Within PET-MAD-S 1.6 (machine-learned potential), Ge2O8SiSn (Cmm2) is found to have a shear modulus (Hill average) of 142.3 GPa and a Young's modulus (Hill average) of 357.2 GPa.